First-principles data

orthorhombic Ca$_{2}$Zn$_{3}$Ge(110) (Pmc2$_{1}$), 7.6 Å film
functional: r²SCAN
E$_{surf}$: 1.17 J m-2

Sc3GaN4 (C2/m), (010) surface, 4.7 Å film
functional: HSE06
theoretical band gap E$_{g}$: 1.45 eV

tetragonal Zr$_{4}$MnRh$_{3}$ (P4/mmm)
functional: HSE06
density of electronic states g(E) within roughly 0.4 eV on either side of the Fermi level: 0.517 states/eV per atom

orthorhombic Sr$_{3}$TaN$_{3}$ (Cmcm)
functional: r²SCAN
electron effective mass: 0.78 m₀

monoclinic Y$_{2}$CuAl$_{3}$ (Cm)
functional: MACE-MPA-0 (machine-learned potential)
formation energy: -0.48 eV/atom

Sr4SiGeO8 (F222)
functional: HSE06
theoretical band gap E$_{g}$: 5.34 eV

cubic AlVO$_{4}$ (Fd$\bar{3}$m)
functional: HSE06
formation energy: -2.58 eV/atom

cubic SnTe$_{2}$(110) (Pa$\bar{3}$), 10.6 Å film
functional: HSE06
theoretical smallest valence-to-conduction band gap at the same k-point: 0.997 eV